Simulation summary

| Formula | Symmetry | Case | Functional | Remark | Result |
|---|---|---|---|---|---|
| Ag8As | I4/mmm | Pt substituting for Ag (next to 11 Ag and 1 As), 1 in 24 | HISS | - | density of states within about 0.4 eV of the Fermi level 0.230 states/eV per atom |
| In3Ga3P5As | Pm, monoclinic | gallium-site germanium (GeGa) (site 1 of 3), substitution level 1/6 | HSE06 hybrid DFT | doubtful: it includes the strain energy of another functional's geometry | substitution energy 1.69 eV |
| K4In4As3P | P1, triclinic | - | r2SCAN+D3(BJ) | - | calculated band gap 0.80 eV |
| Rh3In4 | R-3m, rhombohedral | - | HSE06 hybrid DFT | - | density of states within about 0.2 eV of the Fermi level 0.399 states/eV per atom |
| Ge5Se2Te3 | Cm, monoclinic | neutral germanium monovacancy (VGe) (site 4 of 5), 30-atom cell, chemical potentials of the pure elements | DFT (PBEsol) | - | formation energy 0.64 eV |
| Pt3NiSe8 | R-3m, rhombohedral | selenium-site phosphorus (PSe) (next to 3 Pt), substitution level 1/32 | OFR2 | - | density of states within about 0.4 eV of the Fermi level 0.263 states/eV per atom |
| Sc3RhCo2 | P4/mmm | (101) surface, 11.8 Å film | DFT (PBEsol) | - | spin polarisation near the Fermi level 20.14 %; largest spin moment on one atom 0.701 μB |
| SrBi2O4 | C2/m, monoclinic | oxygen-site arsenic (AsO) (site 3 of 4), substitution level 1/16 | r2SCAN+D3(BJ)-ATM | - | net spin moment of the cell 1 μB; largest spin moment on one atom 0.460 μB |
| MnFe2C | P21/c | - | MACE-MPA-0 (machine-learned potential) | - | transverse speed of sound in a polycrystal 3.662 km/s; elastic Debye temperature 578.2 K |
| HCdOF | Pmn21, orthorhombic | - | HSE12s | - | calculated band gap 4.12 eV |
| PdZn5 | P-62m | neutral Zn vacancy (next to 2 Pd and 10 Zn), 36-atom cell, Pd-rich | r2SCAN+SOC | - | formation energy 0.52 eV |
| (10-10) Ba2Ag surface | P-3m1, trigonal | 4.1-Å-thick slab | HSE06 hybrid DFT | doubtful: it includes the strain energy of another functional's geometry | surface energy 0.43 J/m2 |